Formula, Space group, Case, Theory, Remark, Result
monoclinic HfO2, P21/c, "interstitial H, net spin 1 μB at charge 0 and 0 μB at charge -1", HISS + one-dimensional multiphonon theory with HSE06 coupling, "one charge is never the lowest (negative U); one vibration describes it poorly; depends on where the coupling is taken; such values missed their lab check badly, and real capture can be far faster", σ_n(T = 300 K) for direct multiphonon capture of an electron at a defect of charge 0 9.5e-18 cm²
beta-silicon nitride, #176, "Ir-on-Si substitution (Ir_Si), net spin 0 μB at charge +1 and 1 μB at charge 0", r2SCAN + one-dimensional multiphonon theory with HSE06 coupling, "depends on where the coupling is taken; such values missed their lab check badly, and real capture can be far faster", "σ_p (direct multiphonon, 300 K, q = 0) 1.8e-16 cm²"
4H-silicon carbide, -, "F-on-C substitution (F_C), on the quasi-cubic site of C, net spin 0 μB at charge +3 and 1 μB at charge +2, in a metastable form at charge +3", DD-r2SCAN + one-dimensional multiphonon theory with HSE06 coupling, "one charge is never the lowest (negative U); the repulsion is overstated; such values missed their lab check badly, and real capture can be far faster", "σ_p (direct multiphonon, 300 K, q = +2) 2.7e-21 cm²"
α-quartz SiO2, P3221, "interstitial O, net spin 0 μB at charge 0 and 1 μB at charge -1", HISS + one-dimensional multiphonon theory with HSE06 coupling, "a lower electronic state was found; one vibration describes it poorly; from an extrapolated curve; other routes probably dominate; such values missed their lab check badly, and real capture can be far faster", σ_n(T = 300 K) for direct multiphonon capture of an electron at a defect of charge 0 9.7e-23 cm²
wurtzite GaN, P63mc, "interstitial Ti, net spin 1 μB at charge +3 and 2 μB at charge +2", r2SCAN + one-dimensional multiphonon theory with HSE06 coupling, "one vibration describes it poorly; from an extrapolated curve; depends on where the coupling is taken; such values missed their lab check badly, and real capture can be far faster", σ_n(T = 300 K) for direct multiphonon capture of an electron at a defect of charge +3 2e-13 cm²
c-silicon, -, "As in an interstitial position (As_i), net spin 0 μB at charge +1 and 1 μB at charge 0", HISS + one-dimensional multiphonon theory with HSE06 coupling, "one vibration describes it poorly; such values missed their lab check badly, and real capture can be far faster", "σ_p (direct multiphonon, 300 K, q = 0) 1.5e-17 cm²"
monoclinic InGaZnO4 (IGZO), #10, "H–vacancy defect pair (H_i–V_Ga), with its cations ordered, net spin 1 μB at charge -1 and 0 μB at charge -2", HSE06 + one-dimensional multiphonon theory, "one charge is never the lowest (negative U); the carrier changes its orbital on the way; from an extrapolated curve; near or past the s-wave limit, so it only shows fast capture; depends on where the coupling is taken; such values missed their lab check badly, and real capture can be far faster", "σ_p (direct multiphonon, 300 K, q = -2) 6.1e-14 cm²; σ_p (direct multiphonon, 150 K, q = -2) 7.2e-14 cm²; σ_p (direct multiphonon, 450 K, q = -2) 6.3e-14 cm²; direct multiphonon hole capture coefficient at 300 K for the defect in charge state -2 5e-07 cm³/s; activation energy of the hole capture cross section near 300 K for charge state -2 0.00 eV"